Calculated properties

Ca6SSe3Te2 (C2/m)
functional: DFT-HSE06
average distance from the Ca site to its 6 nearest neighbors: 3.032 Å

BaCaTiSe4 (barium calcium titanium selenide) (P2_1/m)
functional: DFT-r2SCAN
average distance from the Ca site to its 6 nearest neighbors: 3.072 Å

Ca2Hf2ZrO8 (C2/m)
functional: DFT-r2SCAN
average distance from the Ca site to its 6 nearest neighbors: 2.413 Å